r2SCAN meta-GGA run on amorphous multicomponent oxide with In, Ga and Zn cations in a mole ratio of 1:1:2, In atom (bonded to 6 O; 2.82 Å from the defect) at interstitial H (charge -1; as a hydroxyl; nearest metals Zn at 2.5 Å, Zn at 2.6 Å, Zn at 2.6 Å, Zn at 2.6 Å and In at 2.7 Å) (remark: not checked against measurements; a learned potential made the glass; it may ionize in a larger cell; metals trap two of the electrons, and in HSE06 such forms are almost never as stable as charge +1; includes a lasting rearrangement of the glass; without the cell's charged background, about 0.2 eV higher per unit of positive charge; with the core hole its sign may differ) finished: initial-state In 1s binding-energy shift (relative to its element's mean in the defect-free film) = 0.20 eV, initial-state In 1s binding-energy shift (relative to the same atom without the defect) = 0.17 eV
r2SCAN meta-GGA run on amorphous multicomponent oxide with In, Ga and Zn cations in a mole ratio of 2:1:3, In atom (bonded to 5 O; 2.99 Å from the defect) at an O vacancy (charge 0; the missing O was bonded to 2 In and 1 Zn; nearest metals In at 1.7 Å, In at 2.2 Å, Zn at 2.4 Å, In at 3.0 Å and In at 3.1 Å) (remark: not checked against measurements; a learned potential made the glass; with the core hole its sign may differ) finished: initial-state In 1s binding-energy shift (relative to its element's mean in the defect-free film) = -0.10 eV, initial-state In 1s binding-energy shift (relative to the same atom without the defect) = 0.12 eV
r2SCAN meta-GGA run on amorphous multicomponent oxide with In, Ga and Zn cations in a mole ratio of 3:2:1, In atom (bonded to 6 O; 3.94 Å from the defect) at interstitial H (charge +1; as a hydroxyl; nearest metals Ga at 2.4 Å, In at 2.6 Å, Ga at 2.7 Å, Ga at 3.1 Å and Ga at 3.2 Å) (remark: not checked against measurements; a learned potential made the glass; includes a lasting rearrangement of the glass; without the cell's charged background, about 0.2 eV higher per unit of positive charge; with the core hole its sign may differ) finished: initial-state In 1s binding-energy shift (relative to its element's mean in the defect-free film) = -0.38 eV, initial-state In 1s binding-energy shift (relative to the same atom without the defect) = 0.14 eV
r2SCAN meta-GGA run on indium zinc oxide (amorphous, 5 In per 1 Zn), In atom (bonded to 5 O; 3.41 Å from the defect) at interstitial H (charge -1; as a hydroxyl; nearest metals Zn at 2.2 Å, In at 2.3 Å, In at 2.6 Å, In at 2.8 Å and In at 3.4 Å) (remark: not checked against measurements; a learned potential made the glass; it may ionize in a larger cell; metals trap two of the electrons, and in HSE06 such forms are almost never as stable as charge +1; without the cell's charged background, about 0.2 eV higher per unit of positive charge; with the core hole its sign may differ) finished: initial-state In 1s binding-energy shift (relative to its element's mean in the defect-free film) = 0.06 eV, initial-state In 1s binding-energy shift (relative to the same atom without the defect) = -0.03 eV
r2SCAN meta-GGA run on indium zinc oxide (amorphous, 2 In per 1 Zn), In atom (bonded to 5 O; to 6 O without the defect; 2.48 Å from the defect) at an O vacancy holding one H (charge -1; as H on metal; the missing O was bonded to 3 In; nearest metals In at 1.7 Å, In at 2.3 Å, In at 2.5 Å, In at 3.0 Å and In at 3.0 Å) (remark: not checked against measurements; a learned potential made the glass; the structure isn't a minimum in HSE06; it may ionize in a larger cell; metals trap two of the electrons, and in HSE06 such forms are almost never as stable as charge +1; without the cell's charged background, about 0.2 eV higher per unit of positive charge; with the core hole its sign may differ) finished: initial-state In 1s binding-energy shift (relative to its element's mean in the defect-free film) = 0.20 eV, initial-state In 1s binding-energy shift (relative to the same atom without the defect) = 0.32 eV
r2SCAN meta-GGA run on amorphous multicomponent oxide with In, Ga and Zn cations in a mole ratio of 4:1:1, In atom (with a share of the trapped electrons; neighbours O at 2.10, 2.12, 2.21 and 2.25 Å; H at 2.35 Å; nearest metal In at 2.99 Å; 1.93 Å from the defect) at an O vacancy with one H 2.5 Å away (charge -1; as H on metal; the missing O was bonded to 4 In; the metals nearest to the vacant site are In at 1.9 Å, In at 2.0 Å, In at 2.0 Å, In at 2.4 Å and In at 3.7 Å) (remark: not checked against measurements; a learned potential made the glass; the structure isn't a minimum in HSE06; it may ionize in a larger cell; metals trap two of the electrons, and in HSE06 such forms are almost never as stable as charge +1; includes a lasting rearrangement of the glass; without the cell's charged background, about 0.2 eV higher per unit of positive charge; with the core hole its sign may differ) finished: initial-state In 1s binding-energy shift (relative to its element's mean in the defect-free film) = 0.60 eV, initial-state In 1s binding-energy shift (relative to the same atom without the defect) = 0.26 eV
r2SCAN meta-GGA run on amorphous In-Ga oxide (In:Ga = 2:1), In atom (bonded to 5 O and 1 H; to 6 O without the defect; 2.12 Å from the defect) at an O vacancy holding one H (charge +1; as H on metal; the missing O was bonded to 2 In and 2 Ga; nearest metals In at 1.9 Å, Ga at 2.0 Å, In at 2.1 Å, Ga at 2.9 Å and Ga at 3.6 Å) (remark: not checked against measurements; a learned potential made the glass; includes a lasting rearrangement of the glass; without the cell's charged background, about 0.2 eV higher per unit of positive charge; with the core hole its sign may differ) finished: initial-state In 1s binding-energy shift (relative to its element's mean in the defect-free film) = -0.07 eV, initial-state In 1s binding-energy shift (relative to the same atom without the defect) = 0.33 eV
r2SCAN meta-GGA run on amorphous In-Ga-Zn oxide (In:Ga:Zn = 1:2:1), In atom (bonded to 6 O; to 7 O without the defect; 2.39 Å from the defect) at interstitial H (charge +1; as a hydroxyl; nearest metals Zn at 2.3 Å, In at 2.4 Å, Ga at 2.6 Å, In at 2.6 Å and Ga at 2.8 Å) (remark: not checked against measurements; a learned potential made the glass; without the cell's charged background, about 0.2 eV higher per unit of positive charge; with the core hole its sign may differ) finished: initial-state In 1s binding-energy shift (relative to its element's mean in the defect-free film) = 0.28 eV, initial-state In 1s binding-energy shift (relative to the same atom without the defect) = 0.28 eV
r2SCAN meta-GGA run on amorphous multicomponent oxide with In, Ga and Zn cations in a mole ratio of 10:1:1, In atom (bonded to 5 O; 3.43 Å from the defect) at an O vacancy holding two H (charge +2; as one H on metal and a hydroxyl; the missing O was bonded to 2 In and 1 Ga; nearest metals Ga at 1.8 Å, In at 2.0 Å, In at 2.3 Å, In at 3.2 Å and In at 3.5 Å) (remark: not checked against measurements; a learned potential made the glass; without the cell's charged background, about 0.2 eV higher per unit of positive charge; with the core hole its sign may differ) finished: initial-state In 1s binding-energy shift (relative to its element's mean in the defect-free film) = 0.09 eV, initial-state In 1s binding-energy shift (relative to the same atom without the defect) = 0.04 eV
r2SCAN meta-GGA run on amorphous multicomponent oxide with In, Ga and Zn cations in a mole ratio of 2:1:2, In atom (bonded to 5 O; 2.96 Å from the defect) at interstitial H (charge -1; as H on metal; nearest metals Zn at 1.7 Å, Zn at 1.8 Å, In at 3.0 Å, Ga at 3.0 Å and In at 3.2 Å) (remark: not checked against measurements; a learned potential made the glass; usually not the lowest form at this charge; without the cell's charged background, about 0.2 eV higher per unit of positive charge; with the core hole its sign may differ) finished: initial-state In 1s binding-energy shift (relative to its element's mean in the defect-free film) = 0.39 eV, initial-state In 1s binding-energy shift (relative to the same atom without the defect) = 0.08 eV
r2SCAN meta-GGA run on amorphous In-Zn oxide (In:Zn = 1:1), In atom (bonded to 4 O; 2.68 Å from the defect) at an O vacancy holding two H (charge 0; as two H on metals; the missing O was bonded to 3 In and 1 Zn; nearest metals Zn at 1.9 Å, In at 2.1 Å, In at 2.2 Å, In at 2.8 Å and In at 3.0 Å) (remark: not checked against measurements; a learned potential made the glass; with the core hole its sign may differ) finished: initial-state In 1s binding-energy shift (relative to its element's mean in the defect-free film) = -0.16 eV, initial-state In 1s binding-energy shift (relative to the same atom without the defect) = -0.16 eV
r2SCAN meta-GGA run on am-InGaZnO4, In atom (bonded to 6 O; 3.71 Å from the defect) at an O vacancy with one H 2.3 Å away (charge +1; as H on metal; the missing O was bonded to 1 In, 1 Ga and 2 Zn; the metals nearest to the vacant site are Ga at 2.0 Å, Zn at 2.2 Å, Zn at 2.4 Å, In at 3.0 Å and Ga at 3.1 Å) (remark: not checked against measurements; a learned potential made the glass; without the cell's charged background, about 0.2 eV higher per unit of positive charge; with the core hole its sign may differ) finished: initial-state In 1s binding-energy shift (relative to its element's mean in the defect-free film) = -0.33 eV, initial-state In 1s binding-energy shift (relative to the same atom without the defect) = -0.03 eV
r2SCAN meta-GGA run on am-In2O3, In atom (bonded to 6 O; 3.95 Å from the defect) at interstitial H (charge -1; as a hydroxyl; nearest metals In at 2.6 Å, In at 2.7 Å, In at 2.7 Å, In at 2.8 Å and In at 2.9 Å) (remark: not checked against measurements; a learned potential made the glass; it may ionize in a larger cell; metals trap two of the electrons, and in HSE06 such forms are almost never as stable as charge +1; includes a lasting rearrangement of the glass; without the cell's charged background, about 0.2 eV higher per unit of positive charge; with the core hole its sign may differ) finished: initial-state In 1s binding-energy shift (relative to its element's mean in the defect-free film) = -0.70 eV, initial-state In 1s binding-energy shift (relative to the same atom without the defect) = -0.14 eV
r2SCAN meta-GGA run on indium gallium oxide (amorphous, 3 In per 1 Ga), In atom (bonded to 6 O; 3.67 Å from the defect) at an O vacancy with one H 3.6 Å away (charge -1; as H on metal; the missing O was bonded to 3 In and 1 Ga; the metals nearest to the vacant site are Ga at 1.3 Å, In at 1.7 Å, In at 2.6 Å, In at 2.6 Å and In at 3.7 Å) (remark: not checked against measurements; a learned potential made the glass; metals trap two of the electrons, and in HSE06 such forms are almost never as stable as charge +1; without the cell's charged background, about 0.2 eV higher per unit of positive charge; with the core hole its sign may differ) finished: initial-state In 1s binding-energy shift (relative to its element's mean in the defect-free film) = -0.26 eV, initial-state In 1s binding-energy shift (relative to the same atom without the defect) = 0.07 eV